When Cu₂HgIn₂S₅(010) in No. 8 (film thickness 7.9 Å) is calculated with DFT (r2SCAN), the electron affinity is 4.40 eV.
We ran HISS on In₂HfSiO₇(010) in No. 8 (film thickness 8.8 Å) and found that its electron affinity is 3.43 eV.